An O atom (in C8H11O2Si; bonded to C and Si; one of 2 alike) of the adsorbed product of the step Si-H* + SiPh(OMe)3 → Si-SiPh(OMe)2* + MeOH on H–Si(100)(2×1) with one Si–H bond per dimer atom (adsorbate coverage of 0.85 per nm²) was studied in PBEsol ΔSCF on r2SCAN+rVV10 geometries (remark: not checked against measurements; the product may have lower forms), where its core-level O 1s binding-energy shift (relative to O bonded to C and Si in gaseous SiPh(OMe)3) equals -1.11 eV.
Within r2SCAN-D4//ωB97X-D3(BJ), the reactant complex of the gas-phase silylation CuI + SiH4 → Cu(SiH3) + HI (singlet) (remark: not checked against measurements) is found to have a H(298 K) − ΣH(free reactants, 298 K) of -103.7 kJ/mol.
The reaction SiH2Cl2(g) → SiH2Cl* + Cl* (dissociative adsorption; SiH2Cl goes to the Ge atom and Cl to the Si atom) at the two atoms of one dimer (bare Si and bare Ge) on H-terminated Si(001)-(2×1) except at the reaction site (slab model with a 2.36 nm² lateral cell) was studied in r2SCAN+rVV10 (remark: this method missed its lab check on barriers), where its surface reaction barrier from the adsorbed reactant, E_act equals 0.12 eV, its ΔE‡ measured from the infinitely separated reactants equals -0.31 eV, its energy barrier of the reverse step equals 1.79 eV and its maximum uphill energy along the reaction pathway, from any state to any later one equals 0.12 eV.
the gas-phase reaction MgCp2 + NH3 → MgCp(NH2) + CpH was studied in CCSD(T)//PBE0-D3(BJ) (remark: not checked against measurements; the saddle lies below the separated products; the barrier from the reactants' complex may be much higher), where its one-step activation enthalpy at 298 K relative to the separated reactants equals 81.7 kJ/mol.